Calculated properties

At the DFT-r2SCAN level, sodium orthogermanate (No. 2) shows an electrons per atom (filled shells, Ge 4s) of 0.5, a band centre from the valence band top (filled shells, Ge 4s) of -5.66 eV, an electrons per atom (filled shells, Ge 4p) of 1.0, a band centre from the valence band top (filled shells, Ge 4p) of -2.84 eV, an electrons per atom (filled shells, O 2p) of 5.2 and a band centre from the valence band top (filled shells, O 2p) of -1.18 eV.

At the DFT-r2SCAN level, lithium metatantalate (No. 99) shows an electrons per atom (filled shells, Ta 5d) of 2.4, a band centre from the valence band top (filled shells, Ta 5d) of -3.89 eV, an electrons per atom (filled shells, O 2p) of 5.0 and a band centre from the valence band top (filled shells, O 2p) of -2.51 eV.